First-principles data

triclinic BiGeS4 (space group #2) was studied in r2SCAN+rVV10, where its E_form equals -0.36 eV per atom.

Within r2SCAN+U, tetragonal Ru2VO4F2 (space group #136) is found to have an E_form of -1.81 eV per atom.

monoclinic CaAuInO4 (space group #15) was studied in r2SCAN, where its E_form equals -1.63 eV per atom.

hexagonal CaCu (space group #194) (NSP calculation) was studied in r2SCAN, where its E_form equals -0.10 eV per atom.

monoclinic Ba3NiTe4 (space group #14) was studied in r2SCAN, where its E_form equals -1.61 eV per atom.

Cr3MnSi4 (space group R3) was studied in r2SCAN, where its E_form equals -0.21 eV per atom.

orthorhombic MnCoAl (space group #63) was studied in r2SCAN, where its E_form equals -0.35 eV per atom.

Within r2SCAN, Hf2Ga2N (space group P-1) is found to have an E_form of -0.97 eV per atom.

Within r2SCAN, ZrTi2WN6 (space group Pmm2) is found to have an E_form of -1.07 eV per atom.

trigonal Fe2Pd3CuAl6 (space group #164) was studied in r2SCAN, where its E_form equals -0.55 eV per atom.

Within r2SCAN, ZnGeO3 ilmenite is found to have an E_form of -1.76 eV per atom.

orthorhombic Ni2Pd4In (space group #65) was studied in PBEsol, where its E_form equals -0.23 eV per atom.

monoclinic MgTi2VN4 (space group #13) was studied in r2SCAN, where its E_form equals -1.61 eV per atom.

zircon (ZrSiO4) was studied in r2SCAN, where its E_form equals -3.42 eV per atom. Experimentally, ZrSiO4 (I41/amd) has a formation enthalpy of -2023.8 kJ/mol, or -3.4959 eV/atom (zircon, 298 K).

Within r2SCAN+rVV10, orthorhombic Ge2SiP4 (space group #62) is found to have an E_form of -0.06 eV per atom.

tetragonal Zn (space group #139) was studied in r2SCAN+rVV10, where its E_form equals 0.03 eV per atom.